Computed values

Formula  Symmetry  System  Method  Remark  Result  lab value
CsRb5OTe2  Cm  -  r2SCAN+D3(BJ)-ATM  -  formation energy -1.23 eV/atom  -
WRuIrRh  Pmmm, #47  -  r2SCAN meta-GGA  -  cell volume per atom 14.2 Å^3/atom  -
ordered TiGa$_{0.5}$Al$_{0.5}$  Fm$\bar{3}$m, #225  -  MACE-MPA-0 (machine-learned potential)  -  lowest ω$_{opt}$(Γ) (< 0 if imaginary) 154.0 1/cm  -
LaHI$_{2}$  R3m, #160  -  optB88-vdW  -  lowest ω$_{opt}$(Γ) (< 0 if imaginary) 72.47 1/cm  -
LaPtSi$_{3}$  I4mm, #107  -  HSE06 hybrid DFT  -  formation energy -0.94 eV/atom  -
TiMoGe  P4/nmm, #129  -  PET-OMAD-S (machine-learned potential)  -  second-order elastic constant C$_{11}$ 115.3 GPa; second-order elastic constant C$_{12}$ 270.3 GPa; second-order elastic constant C$_{13}$ 105.0 GPa; second-order elastic constant C$_{33}$ 336.3 GPa; second-order elastic constant C$_{44}$ 64.73 GPa  -
NaLiCdTiO4  I-4  +3% biaxial strain in the (001) plane, other dimensions held  r2SCAN meta-GGA  -  E$_{strain}$ 11.44 meV/atom; half-trace of the in-plane stress tensor (compression negative) 4.267 GPa  -
In4Al2NP5  Pm  -  MACE-MPA-0 (machine-learned potential)  -  formation energy -0.25 eV/atom  -
Rh$_{4}$Fe  I4/m, #87  -  AM05  not the ground state  net magnetization 0.67 μB per atom  -
MoSi2C3  P63mc  -  DFT (PBEsol)  without LO-TO splitting  highest phonon wavenumber at q = 0 (without LO–TO splitting) 817 1/cm  -
LaCuAl6  P4/mmm  -  DFT (PBEsol)  -  resistivity ρ at 300 K 23.2 μΩ·cm  -
Cu2MgSiSeTe3  Cm  -  DFT (PBEsol)  -  electron effective mass m* 0.10 mₑ  -
RbMgH2F  P4/mmm  -  r2SCAN-L  -  directional harmonic mean hole mass ⟨1/m$_{h}$*⟩⁻¹ 0.706 mₑ  -
bismuth triselenide  P2$_{1}$/m, #11  -  CAM-B3LYP  -  calculated minimum direct band gap 3.875 eV  Bi2Se3 (rhombohedral, R-3m): band gap = 0.3 eV (single crystal)
KNa$_{2}$Cu$_{3}$P$_{2}$  R$\bar{3}$m, #166  -  TASK  -  directional harmonic mean hole mass ⟨1/m$_{h}$*⟩⁻¹ 0.357 mₑ  -
Sr$_{2}$Ni$_{2}$Ru$_{2}$Si$_{3}$Ge  C2, #5  -  r2SCAN meta-GGA  -  cell volume per atom 17.8 Å^3/atom  -
LaMnAs  P4/nmm, #129  -  vdW-DF-C09  -  net magnetization 0.34 μB per atom  -
Rb$_{2}$SCl$_{6}$  Fm$\bar{3}$m, #225  +0.5% [111] uniaxial strain  r2SCAN meta-GGA  -  cell volume per atom 27.5 Å^3/atom  -
LiAgMoO$_{4}$  I$\bar{4}$, #82  -  DFT (PBEsol)  -  G$_{VRH}$ 10.08 GPa; E$_{Hill}$ 27.82 GPa; second-order elastic constant C$_{11}$ 46.07 GPa; second-order elastic constant C$_{12}$ 27.99 GPa; second-order elastic constant C$_{13}$ 39.22 GPa  -
Ti$_{2}$TaAl$_{3}$  P$\bar{3}$m1, #164  -  PET-OMAD-S (machine-learned potential)  -  cell volume per atom 16.0 Å^3/atom  -
GeTiO$_{3}$  R$\bar{3}$, #148  -  HSE06 hybrid DFT  doubtful: it relaxed to a cell whose proportions differ from the given one's by over 8%  calculated minimum direct band gap 2.789 eV  -
CaGeTe$_{2}$  C2/m, #12  -  r2SCAN meta-GGA  -  mean high-frequency relative permittivity 11.93; static refractive index n(0) averaged over directions 3.454  -
Sr2Ca2Bi2S  I4/mmm  -4.5% uniaxial strain along [001], other dimensions held  GW (G0W0@HSE06)  -  calculated minimum direct band gap 1.327 eV  -
Sc$_{3}$In$_{3}$YN$_{7}$  R3m, #160  -  r2SCAN meta-GGA  -  formation energy -1.16 eV/atom  -